Computed values

[PBE+D3(BJ)] TiPtS4 (space group P-3m1), neutral platinum antisite on the titanium site, 24-atom cell, chemical potentials of the pure elements: defect formation energy = 3.40 eV
[revTPSS] H2CdO2 (space group P-3m1), neutral lithium in an interstitial position, 30-atom cell, chemical potentials of the pure elements (remark: doubtful: it includes the strain energy of another functional's geometry): defect formation energy = -0.38 eV
[DFT (LDA)] ScAlCS (space group Pmm2), neutral scandium vacancy, 32-atom cell, chemical potentials of the pure elements (remark: doubtful: it includes the strain energy of another functional's geometry): defect formation energy = 6.45 eV
[SCAN] gallium phosphide (GaP), neutral phosphorus vacancy, 32-atom simulation cell, P-rich chemical potentials (remark: doubtful: it includes the strain energy of another functional's geometry): defect formation energy = 3.88 eV
[DFT (r2SCAN)] sodium hexafluorobismuthate (NaBiF6) (space group Fm-3m), neutral interstitial bismuth, 32-atom cell, chemical potentials of the pure elements (remark: doubtful): defect formation energy = -3.26 eV
[DFT-PBE] InAlAs2 (space group Ima2), neutral Al vacancy (site 2 of 2), 32-atom cell, from the pure elements: defect formation energy = 3.53 eV
[optB88-vdW] Sb4SSe3Te2 (space group P1), neutral selenium vacancy (site 3 of 3), 30-atom cell, chemical potentials of the pure elements: defect formation energy = 1.50 eV
[SevenNet-l3i5+D3(BJ) (machine-learned potential)] HfZnO3 (space group R32), neutral F interstitial, 40-atom cell, from the pure elements: defect formation energy = -0.81 eV
[DFT-PBEsol] InBP2 (space group P3m1), neutral boron antisite on the phosphorus site (3-fold site), 36-atom cell, chemical potentials of the pure elements: defect formation energy = 1.46 eV
[DFT (r2SCAN)] Na5C3N6 (space group Im-3m), neutral Na vacancy (site 2 of 2), 28-atom cell, from the pure elements (remark: doubtful: it includes the strain energy of another functional's geometry): defect formation energy = 3.80 eV
[DFT-PBEsol] NaScZn4N4 (space group P2/m), neutral nitrogen vacancy (next to 1 Na, 2 Sc and 4 Zn), 30-atom cell, chemical potentials of the pure elements: defect formation energy = 2.08 eV
[DFT (r2SCAN)] TaNbN2 (space group P-6m2), neutral niobium antisite on the tantalum site, 48-atom cell, chemical potentials of the pure elements: defect formation energy = -0.16 eV
[DFT (r2SCAN)] zinc blende germanium carbide, neutral lithium in an interstitial position, 32-atom simulation cell, C-rich chemical potentials (remark: doubtful): defect formation energy = 2.28 eV
[DFT (r2SCAN)] silver thioarsenate (Ag3AsS4) (space group P-43m), neutral arsenic antisite on the sulfur site, 32-atom cell, chemical potentials of the pure elements: defect formation energy = 1.26 eV
[DFT-PBE] Ti4Al2CN (space group P-3m1), neutral carbon vacancy, 32-atom cell, chemical potentials of the pure elements: defect formation energy = 2.85 eV
[DFT-PBEsol] TaNbO5 (space group Pm), neutral O vacancy (next to 2 Ta), 28-atom cell, from the pure elements: defect formation energy = 5.22 eV